{"compound": "first intermediate in the aqueous cleavage of the Sc-O bond of Sc(OH)2(H2O)-OSc(OH)2(H2O) (a cluster model of Sc2O3) by H2O2 (keeping its O-O bond)", "system": "3 further explicit waters, etchant at 1 mol/L, a path on which the metal first binds the new group; at this point: with the bond whole and a new group other than water on the metal", "method": "B3LYP-D4/C-PCM", "Sc–O distance to the leaving group [Å]": 2.103}